We ran WC on TaCo2 (Cmmm) (remark: doubtful: it includes the strain energy of another functional's geometry) and found that its E_form is -0.26 eV atom⁻¹. We ran HSE on KRuAlH6 (P312) and found that its E_form is -0.34 eV atom⁻¹. When LaZnP (P63/mmc) is calculated with HSE (remark: doubtful: it includes the strain energy of another functional's geometry), the E_form is -0.98 eV atom⁻¹. We ran r²SCAN on Sb2AlNAs2 (P-3m1) and found that its E_form is 0.31 eV atom⁻¹. When Ni4PdAgIn6 (P2/m) is calculated with BEEF-vdW, the E_form is -0.13 eV atom⁻¹. We ran PET-OMat-S (machine-learned potential) on Na2HfCl4Br2 (C2/m) and found that its E_form is -1.87 eV atom⁻¹. We ran optPBE-vdW on Ti3Ru2Ga3 (P-62m) and found that its E_form is -0.47 eV atom⁻¹. When GaBP2 (P3m1) is calculated with GGA-PBEsol, the E_form is -0.16 eV atom⁻¹. We ran SG4 on Ga7N2P5 (I-4m2) and found that its E_form is -0.25 eV atom⁻¹. We ran r2SCAN+rVV10 on Sn2As2Te5 (P-3m1) and found that its E_form is -0.10 eV atom⁻¹. We ran HSE on MoRhCu4 (F-43m) (remark: doubtful: it includes the strain energy of another functional's geometry) and found that its E_form is 0.20 eV atom⁻¹. We ran PET-OMat-S (machine-learned potential) on ordered Mg0.2Zn0.8Se (I4/mmm) and found that its E_form is -0.56 eV atom⁻¹. When ordered PtSe1.2Te0.8 (P-3m1) is calculated with rev-vdW-DF2 (remark: doubtful: it includes the strain energy of another functional's geometry), the E_form is -0.29 eV atom⁻¹. When Ti2Fe2RhNiAl2 (P-4m2) is calculated with GGA-PBEsol, the E_form is -0.67 eV atom⁻¹. We ran mBEEF on BAl3P3As (P3m1) and found that its E_form is -0.42 eV atom⁻¹. We ran SCAN on ScTaRuIn (P4mm) and found that its E_form is -0.42 eV atom⁻¹. When HfPdCuIn (F-43m) is calculated with vdW-DF3-opt2, the E_form is -0.46 eV atom⁻¹. We ran r²SCAN on LiBa2CuSb2 (P-6m2) and found that its E_form is -0.98 eV atom⁻¹. When Hg2WMoN4 (P-6m2) is calculated with AM05, the E_form is -0.24 eV atom⁻¹. When Mg2ScTaO6 (R3) is calculated with r2SCAN+rVV10 (remark: doubtful: it includes the strain energy of another functional's geometry), the E_form is -3.36 eV atom⁻¹. We ran r²SCAN on La3Y2ScO9 (P3m1) and found that its E_form is -3.72 eV atom⁻¹. We ran GGA-PBEsol on KLiZnTe2 (I-4m2) and found that its E_form is -0.82 eV atom⁻¹. We ran GGA-PBEsol on La5Ag4Al (P4/mmm) and found that its E_form is -0.25 eV atom⁻¹. We ran PET-OMat-S (machine-learned potential) on TiGaBr6 (R-3) and found that its E_form is -1.05 eV atom⁻¹.